{"compound": "Zr2N", "space_group": "P42/mnm, tetragonal", "system": "(100) slab, film 5.4 angstroms in thickness", "method": "DFT-LDA", "remark": "doubtful: it includes the strain energy of another functional's geometry", "γ_surf [J/m^2]": 2.74}